DFT results

r2SCAN+rVV10 gives AuGeTe (Pca21) a weighted surface energy of the Wulff shape of 0.49 J m⁻², a Wulff area fraction of the main facet family of 42 %, a flatness of the crystal's equilibrium form of 1.394, an elongation of the Wulff polyhedron of 1.05, a Wulff crystal sphericity of 0.84 and a 5 nm particle formation energy of 0.072 eV/atom.